DFT results

FeTiS2 (iron titanium sulfide) [P-3m1, No. 164] / HSE06 / calculated band gap 0.00 eV
Ni8Bi8SI [P4, No. 75] / PBE / enthalpy of formation -0.15 eV atom⁻¹